First-principles data

compound, symmetry, system, method, remark, result
cassiterite (stannic oxide), -, "oxygen–tin divacancy, charge -1, spin 1/2, about C1 symmetry, nucleus: Sn with 6 O at 1.97 to 2.10 Å, 5.04 Å from the atom with the most spin", PBEsol on HSE06 geometries, -, net spin on the atom (in its Voronoi cell) -0.001 electrons
baddeleyite-type hafnium dioxide, -, "indium dopant on a hafnium site neighboring an oxygen vacancy, charge 0, spin 1/2, on the O site with 3 Hf at a mean 2.08 Å, about C1 symmetry, nucleus: Hf with 6 O at 1.99 to 2.22 Å, 3.26 Å from the atom with the most spin", DD-PBE0 on HSE06 geometries, this charge is never the stable one, net spin on the atom (in its Voronoi cell) 0.104 electrons
diamond cubic Si, Fd-3m, "In on Si's site next to interstitial Si, charge 0, spin 1/2, about Cs symmetry, nucleus: Si with 3 Si at 2.34 to 2.35 Å and 1 In at 2.59 Å, 2.94 Å from the atom with the most spin", HSE06, probably depends on the cell's size, net spin on the atom (in its Voronoi cell) 0.035 electrons; net s spin on the atom (in its PAW sphere) 0.004 electrons; net p spin on the atom (in its PAW sphere) 0.007 electrons; net d spin on the atom (in its PAW sphere) 0.002 electrons
beta-carborundum, -, "silicon vacancy, 3C polytype, charge +1, spin 1/2, about C2v symmetry, nucleus: Si with 4 C at 1.86 to 1.90 Å, 3.72 Å from the atom with the most spin, mean of 4 alike", HSE06, "a lower, rearranged state exists; the state is in doubt; may be spin-contaminated", net spin on the atom (in its Voronoi cell) -0.005 electrons; net s spin on the atom (in its PAW sphere) 0.001 electrons; net p spin on the atom (in its PAW sphere) 0.004 electrons; net d spin on the atom (in its PAW sphere) -0.005 electrons
alpha-quartz silicon dioxide, -, "silver dopant on a silicon site, charge 0, spin 1/2, about C2 symmetry, nucleus: Ag with 4 O at 1.89 to 2.05 Å, part of the defect, 2.05 Å from the atom with the most spin", DD-PBE0 on HSE06 geometries, "HSE06, which gave the structure, may spread the hole too far", net spin on the atom (in its Voronoi cell) -0.073 electrons
beta-trisilicon tetranitride, P63/m, "iron dopant on a silicon site, charge +1, spin 5/2, about Cs symmetry, nucleus: Si with 4 N at 1.72 to 1.74 Å, 3.03 Å from the atom with the most spin, mean of 4 alike", r2SCAN on HSE06 geometries, a state with opposed spins is lower; not HSE06's ground state, net spin on the atom (in its Voronoi cell) 0.017 electrons